DFT results

orthorhombic Y2Pt8As in Amm2 was studied in DFT-r2SCAN, where its interband ε2 (3 eV) equals 12 and its interband ε2 (5 eV) equals 7.1.

Within r2SCAN+rVV10, tetragonal Ca8As5Se in I-4 is found to have an interband ε2 (3 eV) of 11 and an interband ε2 (5 eV) of 8.8.

monoclinic Sc6Ge2SiS3 in C2/m was studied in DFT-r2SCAN, where its interband ε2 (3 eV) equals 9.3 and its interband ε2 (5 eV) equals 7.0.

Within DFT-r2SCAN, hexagonal Ca5Sn3 in P63/mcm is found to have an interband ε2 (0.5 eV) of 20, an interband ε2 (0.75 eV) of 11, an interband ε2 (1 eV) of 11, an interband ε2 (1.25 eV) of 13, an interband ε2 (1.5 eV) of 11 and an interband ε2 (2 eV) of 16.

Within DFT-r2SCAN, Ba2Pt3AuSi4 in P-4m2 is found to have an interband ε2 (3 eV) of 6.6 and an interband ε2 (5 eV) of 6.8.

tetragonal Ba2Pd3InSb4 in P-4m2 was studied in r2SCAN+rVV10, where its interband ε2 (3 eV) equals 11 and its interband ε2 (5 eV) equals 7.4.

Sc3P2Te in P63/mmc was studied in DFT-r2SCAN, where its interband ε2 (3 eV) equals 12 and its interband ε2 (5 eV) equals 8.9.

Within DFT-r2SCAN, rhombohedral Zr3TaRu4 in R-3m is found to have an interband ε2 (3 eV) of 22 and an interband ε2 (5 eV) of 15.

Within DFT-r2SCAN, orthorhombic La2Pd5Al3 in Ibam is found to have an interband ε2 (0.5 eV) of 96, an interband ε2 (0.75 eV) of 54, an interband ε2 (1 eV) of 40, an interband ε2 (1.25 eV) of 27, an interband ε2 (1.5 eV) of 21 and an interband ε2 (2 eV) of 15.

Within DFT-r2SCAN, monoclinic La2Mg3Rh2 in C2/m is found to have an interband ε2 (0.5 eV) of 57, an interband ε2 (0.75 eV) of 47, an interband ε2 (1 eV) of 34, an interband ε2 (1.25 eV) of 27, an interband ε2 (1.5 eV) of 20 and an interband ε2 (2 eV) of 20.

Within r2SCAN+rVV10, monoclinic Ca2GaBiAs in P21/m is found to have an interband ε2 (3 eV) of 12 and an interband ε2 (5 eV) of 8.1.

Within DFT-r2SCAN, orthorhombic WP2 is found to have an interband ε2 (0.5 eV) of 3.2, an interband ε2 (0.75 eV) of 8.1, an interband ε2 (1 eV) of 11, an interband ε2 (1.25 eV) of 12, an interband ε2 (1.5 eV) of 15 and an interband ε2 (2 eV) of 15.

tetragonal TiRhPt2 in P4/mmm was studied in DFT-r2SCAN, where its interband ε2 (0.5 eV) equals 10, its interband ε2 (0.75 eV) equals 29, its interband ε2 (1 eV) equals 36, its interband ε2 (1.25 eV) equals 36, its interband ε2 (1.5 eV) equals 34 and its interband ε2 (2 eV) equals 46.

orthorhombic Ti4GeN2 in Cmcm was studied in DFT-r2SCAN, where its interband ε2 (3 eV) equals 13 and its interband ε2 (5 eV) equals 8.6.

Within DFT-r2SCAN, hexagonal KNa6Au4 in P-6m2 is found to have an interband ε2 (3 eV) of 4.7 and an interband ε2 (5 eV) of 2.8.

cubic NaPtCd2 in Fm-3m was studied in DFT-r2SCAN, where its interband ε2 (0.5 eV) equals 24, its interband ε2 (0.75 eV) equals 30, its interband ε2 (1 eV) equals 30, its interband ε2 (1.25 eV) equals 29, its interband ε2 (1.5 eV) equals 12 and its interband ε2 (2 eV) equals 5.7.

tetragonal Y5AgAl2 in I4/mcm was studied in DFT-r2SCAN, where its interband ε2 (3 eV) equals 5.6 and its interband ε2 (5 eV) equals 5.6.

Within DFT-r2SCAN, orthorhombic ZrPS in Immm is found to have an interband ε2 (0.5 eV) of 15, an interband ε2 (0.75 eV) of 9.4, an interband ε2 (1 eV) of 6.5, an interband ε2 (1.25 eV) of 4.7, an interband ε2 (1.5 eV) of 4.1 and an interband ε2 (2 eV) of 4.7.

Within DFT-r2SCAN, orthorhombic TaNb5Mo6 in Immm is found to have an interband ε2 (0.5 eV) of 50, an interband ε2 (0.75 eV) of 33, an interband ε2 (1 eV) of 28, an interband ε2 (1.25 eV) of 28, an interband ε2 (1.5 eV) of 26 and an interband ε2 (2 eV) of 19.

rhombohedral Sn4Bi3 in R-3m was studied in r2SCAN+rVV10, where its interband ε2 (0.5 eV) equals 311, its interband ε2 (0.75 eV) equals 148, its interband ε2 (1 eV) equals 93, its interband ε2 (1.25 eV) equals 48, its interband ε2 (1.5 eV) equals 25 and its interband ε2 (2 eV) equals 8.6.

Within DFT-r2SCAN, orthorhombic CaRh6Sn6 in Immm is found to have an interband ε2 (3 eV) of 14 and an interband ε2 (5 eV) of 10.

Within DFT-r2SCAN, orthorhombic Sr2Pt3Ge5 in Ibam is found to have an interband ε2 (3 eV) of 10 and an interband ε2 (5 eV) of 8.4.

Within r2SCAN+rVV10, Ag4Cl5 in P-1 is found to have an interband ε2 (0.5 eV) of 9.5, an interband ε2 (0.75 eV) of 3.2, an interband ε2 (1 eV) of 3.5, an interband ε2 (1.25 eV) of 2.3, an interband ε2 (1.5 eV) of 1.6 and an interband ε2 (2 eV) of 0.78.

Within DFT-r2SCAN, tetragonal Sc2Rh5AuB2 in P4/mbm is found to have an interband ε2 (0.5 eV) of 50, an interband ε2 (0.75 eV) of 21, an interband ε2 (1 eV) of 18, an interband ε2 (1.25 eV) of 21, an interband ε2 (1.5 eV) of 30 and an interband ε2 (2 eV) of 24.

Mg2NbPd8 in C2/m was studied in DFT-r2SCAN, where its interband ε2 (3 eV) equals 15 and its interband ε2 (5 eV) equals 5.5.

Within DFT-r2SCAN, orthorhombic Sr3Ag4Zn4 in Immm is found to have an interband ε2 (0.5 eV) of 92, an interband ε2 (0.75 eV) of 42, an interband ε2 (1 eV) of 30, an interband ε2 (1.25 eV) of 26, an interband ε2 (1.5 eV) of 17 and an interband ε2 (2 eV) of 9.2.

Within DFT-r2SCAN, orthorhombic MoPdPt in Pmmm is found to have an interband ε2 (0.5 eV) of 60, an interband ε2 (0.75 eV) of 45, an interband ε2 (1 eV) of 54, an interband ε2 (1.25 eV) of 42, an interband ε2 (1.5 eV) of 34 and an interband ε2 (2 eV) of 34.

orthorhombic Li2PdCl5 in Cmcm was studied in r2SCAN+rVV10, where its interband ε2 (3 eV) equals 4.2 and its interband ε2 (5 eV) equals 0.93.

Within DFT-r2SCAN, Y4Ru3Ag in P4/mmm is found to have an interband ε2 (0.5 eV) of 70, an interband ε2 (0.75 eV) of 36, an interband ε2 (1 eV) of 24, an interband ε2 (1.25 eV) of 18, an interband ε2 (1.5 eV) of 14 and an interband ε2 (2 eV) of 12.

Within DFT-r2SCAN, Y2Ga5 in C2/m is found to have an interband ε2 (3 eV) of 21 and an interband ε2 (5 eV) of 9.0.

Within DFT-r2SCAN, tetragonal Ca4AgAu3 in I4/mmm is found to have an interband ε2 (3 eV) of 4.4 and an interband ε2 (5 eV) of 5.4.

cubic Sc3MgC in Pm-3m was studied in DFT-r2SCAN, where its interband ε2 (3 eV) equals 14 and its interband ε2 (5 eV) equals 7.2.